With DFT-r2SCAN, we obtain for Pd replacing C (Pd_C) in TaC (#225) (remark: not checked against measurements) a heat of solution of palladium (references: bulk Pd, diamond-phase carbon) of 4.05 eV.
Calculations on Sc replacing Ga next to Cd replacing Ga (Sc_Ga–Cd_Ga) in GaN (charge 0, spin 1/2, about Cs symmetry, nucleus: Sc with 4 N at 2.04 to 2.07 Å, part of the defect, 5.2 Å from the atom with the most spin) with r2SCAN on HSE06 geometries yield a N↑ − N↓ in the atom's Voronoi cell of 0.007 electrons.
With DFT-r2SCAN, we obtain for Be replacing Ga (Be_Ga) in β-Ga2O3 (on the Ga site with 4 O neighbours at a mean 1.84 Å, net spin 1 μB at charge 0 and 0 μB at charge -1) (remark: such energies were too low in their lab check) a vertical emission energy for radiative electron capture at charge state 0 of 1.44 eV.
Calculations on interstitial O in orthorhombic Sb2Se3 (Pnma) (with the pure elements as reservoirs) with r2SCAN+rVV10 with HSE06 band edges (remark: a lower state may be missing; not checked against measurements) yield a formation energy (EF = Eg/2) of -1.05 eV and a stable charge state q at midgap EF of -2 e.
Calculations on WBr5 + SiH3N(CH3)2 → W(N(CH3)2)Br4 + SiH3Br (ligand exchange, gas phase) with ωB97X-D3(BJ) yield a ΔS_rxn at 298 K and 1 bar of -7.2 J/(mol K) and a ΔZPVE from reactants to products of -0.1 kJ/mol.
Calculations on Ti replacing Al next to Mg replacing Al (Ti_Al–Mg_Al) in AlN (charge -1, spin 1/2, about Cs symmetry, nucleus: Al with 4 N at 1.85 to 1.89 Å, 3.03 Å from the atom with the most spin, mean of 2 alike) with DFT-HSE06 (remark: the isotropic part lacks core polarization) yield a smallest-magnitude principal value of the ²⁷Al hyperfine tensor of 13.6 MHz, a principal ²⁷Al hyperfine coupling of second-largest magnitude of 14.4 MHz and a principal ²⁷Al hyperfine coupling of largest magnitude of 16.3 MHz.
With r2SCAN ΔSCF on r2SCAN+rVV10 geometries, we obtain for a C atom (in CH3; bonded to 3 H, and to Si of the surface) of reacted GaMe3 (split into C2H6Ga (on Ge) and CH3 (on Si)) on bare Si0.5Ge0.5(100) in the p(2×2) buckled-dimer reconstruction (coverage 0.82 per nm²) (remark: its lab check passed, but had no case like this; one random arrangement of the alloy; other products may be lower) an EB(C 1s) (adsorbate-free surface E_vac = 0, calibrated to one experimental line) of 288.81 eV.
Calculations on Ga on Si's site near the interface of SiO2 on the polar faces of Al0.25Ga0.75N (6.0 Å into the amorphous SiO2 from interface 1, the metal face, (0001), of Al0.25Ga0.75N against SiO2, at a site bonded to 4 O) with DFT-HSE06 (remark: one site in one model; involves a charge at which the stack's own anions bond to each other; this method missed its lab check; includes rebonding) yield a ΔQ (+1/0) of 6.1 amu^½ Å.
With r2SCAN+rVV10 on rescaled r2SCAN geometries, we obtain for oxygen trapped by the tantalum vacancy in Ta2C (#164) (remark: not checked against measurements) a log10 of the vacancy concentration per host atom required to trap 50% of the O at 100 °C of -21.2, a log10 of the vacancy concentration per host atom required to trap 50% of the O at 400 °C of -12.1 and a log10 of the vacancy concentration per host atom required to trap 50% of the O at 800 °C of -7.8.
With r2SCAN+rVV10, we obtain for the etch step (*Si)3Si• + PF5(g) → (*Si)3SiF + PF4(g) (the dangling bond taking F from PF5) on Si(111) terminated with one F per outermost Si atom (1.15 nm² cell) a change in zero-point energy from the adsorbed state to the transition state of -0.04 eV.
With DFT-PBEsol, we obtain for the band of the Si-O stretch of OH bonded to Si (mixed with the motion of the slab's own bonds; bend of OH bonded to Si; the higher in wavenumber of 2 such; 6 modes per cell) at the reacting site after the step O-SiMe3* + BCl3 → O-BCl2* + SiMe3Cl (earlier: SiMe3(NMe2) binds at O-H and loses NMe2 as HNMe2) on α-cristobalite SiO2(101) with 4.9 single silanols per nm² (1.6 nm² cell) (remark: the product may have lower forms) a mean internuclear distance r of the bonds taking part in the stretch of 1.632 Å.
With B3LYP-D4/C-PCM with 12 explicit outer waters, we obtain for the aqueous species Cu(C10H13N2O8)⁻ (octahedral, doublet, ligand bound by 2 amine N and 4 carboxyl O, protonated at carboxyl O; ligand, in any protonation state: ethylenediaminetetraacetate) a mean Cu–O_carboxyl distance of 2.169 Å, an average Cu–N(amino) bond distance of 2.062 Å, a number of H-bonds donated by the solute to the outer waters of 1 and a count of accepted hydrogen bonds from outer-sphere water of 7.
Calculations on C trapped at a vacancy of Mo in MoN (Pnma) (C next to 1 N, host N displaced off the lattice sites, including the vacancy's formation, C taken from CH4 with release of H2, removed Mo referred to the pure element) with DFT-r2SCAN (remark: not checked against measurements; the defect's cell may have distorted, which slightly raises its energy) yield an E_sol (no ZPE) of 4.86 eV and a ZPE-corrected solution energy of 4.33 eV.
Calculations on I bound to a monovacancy in Mo (#229) (vacancies in equilibrium, under 1 bar of I2, if no compound forms) with RPBE on rescaled r2SCAN geometries (remark: not checked against measurements) yield a log10 of the iodine solubility (atoms per host atom) at 100 °C of -54.8, a log10 of the iodine solubility (atoms per host atom) at 400 °C of -32.6 and a log10 of the iodine solubility (atoms per host atom) at 800 °C of -22.2.
Calculations on Cu replacing Mg (Cu_Mg) in MgO (charge 0, spin 1/2, about D4h symmetry, nucleus: Cu with 6 O at 2.03 to 2.16 Å, part of the defect and with the most spin) with DD-PBE0 on HSE06 geometries (remark: not checked against measurements) yield a copper-63 quadrupolar coupling constant of -154 MHz.
Calculations on the band of the rock of CH3 bonded to C (mixed with the bend of CH bonded to two C and Ir; 3 modes per cell) at the reacting site after the step Pt(MeCp)Me3 → Pt(MeCp)Me2* + Me* on clean Ir(111) (1.0 nm² cell) with r2SCAN+rVV10 (remark: such values missed their lab check in r2SCAN+rVV10; other bonds also changed, which the equation doesn't show; the product may have lower forms) yield a harmonic frequency ω of the band's lowest-frequency mode of 980 cm⁻¹ and a position of the band's highest-lying mode in the harmonic approximation of 1018 cm⁻¹.
Calculations on an ordered monolayer of the carboxylic acid C7H5F9O2 (R-COOH → RCOO* + ½ H2, R = 1H,1H,2H,2H-perfluorohexyl) on clean Au(111) (2.29 molecules per nm², 1 per cell) with optB88-vdW on rev-vdW-DF2 geometries (remark: this kind of calculation missed its lab check; such changes were mostly too negative; noisy by about 0.05 eV; without the herringbone reconstruction) yield a work function shift ΔΦ on coating of 0.62 eV.
Calculations on diffusion of the interstitial C along the (112)[1-10] symmetric tilt grain boundary in θ-CuAl2 with DFT-PBEsol (remark: not checked against measurements; some host atoms leave their sites in the lowest form) yield a defect segregation energy with respect to bulk CuAl2 (negative = bound) of -0.31 eV.
Calculations on Zn in an interstitial position (Zn_i) in ordered Ga0.25Al0.75P (#215) (an ordered alloy, in the growth that favours it most, with chemical potentials relative to the elements of 0 eV for Zn) with r2SCAN with HSE06 band edges (remark: a lower state may be missing; the guest may have taken a host atom's site; not checked against measurements) yield a formation energy in the 0 charge state with the Fermi level at the valence band maximum of 2.57 eV.
Calculations on F replacing O next to F replacing O (F_O–F_O) in corundum (Al2O3) (charge -1, spin 1/2, about C1 symmetry) with DFT-HSE06 (remark: this charge is never the stable one) yield a sum of Al atomic spin populations of 0.66 electrons, a sum of F atomic spin populations of 0.05 electrons and a sum of O atomic spin populations of 0.29 electrons.
With PBEsol ΔSCF on r2SCAN+rVV10 geometries, we obtain for a C atom (in C9H23HfN3; bonded to 3 H and C; one of 3 alike) of the adsorbed product of the step O-Hf(NEtMe)3* + O → O-Hf(NEtMe)2(NMeCHMe)* + OH (earlier: Hf(NEtMe)4 binds at O-H and loses NEtMe as HNEtMe) on surface-hydroxylated m-HfO2(-111) (2.3 OH_t and 2.3 OH_br per nm²) (coverage 0.76 per nm²) (remark: not checked against measurements; the product may have lower forms) a C 1s photoelectron peak shift on the binding-energy scale, taking C bonded to 3 H and one C in vapor-phase TEMAH as zero of -0.39 eV.
With optB88-vdW//rev-vdW-DF2, we obtain for the decomposition of HCHO* into CH2* and O* over Rh(111) with MeCp preadsorbed at 1.9 × 10¹⁴ cm⁻² (1.57 nm² cell) (remark: the same calculation in rev-vdW-DF2 missed its lab check on clean surfaces' barriers) a reaction barrier measured from the adsorbed reactant of 1.03 eV and a reverse activation barrier from the separately adsorbed products of 1.19 eV.
With DFT-HSE06, we obtain for a missing In atom next to Mo replacing In (v_In–Mo_In) in cubic In2O3 (on the In site with 6 O neighbours at a mean 2.19 Å and the In site with 6 O neighbours at a mean 2.19 Å, net spin 0 μB at charge +2 and 1 μB at charge +1, in a metastable form at charge +1) (remark: one charge is never the lowest (negative U); the host also self-traps holes; such values missed their lab check) an emission bandwidth at 0 K for hole capture by a center of charge +1 of 0.44 eV.
Calculations on HCOOH(a) → COOH(a) + H(a) on Ru(0001) precovered with 1.3 hexafluoroacetylacetonato ligands/nm² (1.59 nm² cell, hfac: hexafluoroacetylacetonate) with rev-vdW-DF2 (remark: this method missed its lab check on clean surfaces' barriers; an adsorbed state may be short-lived) yield a reaction barrier measured from the adsorbed reactant of 0.41 eV.